When hexagonal TiS2 [P63mc] is calculated with r2SCAN+rVV10, the energy separation between the two highest valence bands is 0.00 eV.
When monoclinic LiAg(NO3)2 [C2/c] is calculated with r²SCAN, the energy separation between the two highest valence bands is 0.09 eV.
When trigonal TmInSnCl6 [P312] is calculated with r2SCAN+rVV10, the energy separation between the two highest valence bands is 0.89 eV.
When monoclinic NaAuSe2 [P21/c] is calculated with r²SCAN, the energy separation between the two highest valence bands is 0.00 eV.
We ran r2SCAN+rVV10 on triclinic C20H15NO [P-1] and found that its energy separation between the two highest valence bands is 0.12 eV.
When monoclinic SmHoY2N4 [P2/m] is calculated with r²SCAN, the energy separation between the two highest valence bands is 0.00 eV.
We ran r²SCAN on monoclinic Na3ScSb2S6 [C2/m] and found that its energy separation between the two highest valence bands is 0.80 eV.
When tetragonal Cs2PbICl3 [I4mm] is calculated with r2SCAN+rVV10, the energy separation between the two highest valence bands is 0.87 eV.
When monoclinic Li5YO4 [P2/m] is calculated with r²SCAN, the energy separation between the two highest valence bands is 0.06 eV.
We ran r²SCAN on monoclinic BaScBS4 [P21/m] and found that its energy separation between the two highest valence bands is 0.60 eV.
When rhombohedral CdGaSbS [R3m] is calculated with r2SCAN+rVV10, the energy separation between the two highest valence bands is 0.00 eV.
When orthorhombic Ho2SiO4S [Pbcm] is calculated with r²SCAN, the energy separation between the two highest valence bands is 0.00 eV.
We ran r²SCAN on KCu3Se2 [C2/m] and found that its energy separation between the two highest valence bands is 0.00 eV.
We ran r²SCAN on tetragonal K3IrF8 [I4/mmm] and found that its energy separation between the two highest valence bands is 0.00 eV.
We ran r2SCAN+rVV10 on trigonal RbCdRhCl6 [P312] and found that its energy separation between the two highest valence bands is 0.00 eV.
When monoclinic Tl2BaNb2O7 [C2/m] is calculated with r2SCAN+rVV10, the energy separation between the two highest valence bands is 0.15 eV.